DFT results

thulium oxyiodide (P4/nmm) was studied in r2SCAN+D4 (remark: 4f moments left out), where its magnetic moment equals 0.00 μ_B/atom.
Within DFT (r2SCAN), PaLaS4 (R-3m) is found to have a magnetic moment of 0.00 μ_B/atom.
CrAuTe4 (P2/m) was studied in r2SCAN+rVV10, where its magnetic moment equals 0.00 μ_B/atom.
Within r2SCAN+D4, Ge5Se6 (R-3m) is found to have a magnetic moment of 0.00 μ_B/atom.
CdRb4Br6 (R-3c) was studied in DFT (r2SCAN), where its magnetic moment equals 0.00 μ_B/atom.
TlYSe2 (R-3m) was studied in r2SCAN+rVV10, where its magnetic moment equals 0.00 μ_B/atom.
Within DFT (r2SCAN), Mo5B6 (Cmmm) is found to have a magnetic moment of 0.00 μ_B/atom.
Within DFT (r2SCAN), MnTb7I12 (R-3) (remark: 4f moments left out) is found to have a magnetic moment of 0.00 μ_B/atom.
Within DFT (r2SCAN), AuRh2Ba6 (P-31m) is found to have a magnetic moment of 0.00 μ_B/atom.
HfSrGeO5 (C2/c) was studied in r2SCAN+rVV10, where its magnetic moment equals 0.00 μ_B/atom.
Within r2SCAN+U, NH4MnF3 (Pnma) is found to have a magnetic moment of 0.00 μ_B/atom.
LaTeCl (P4/nmm) was studied in DFT (r2SCAN), where its magnetic moment equals 0.00 μ_B/atom.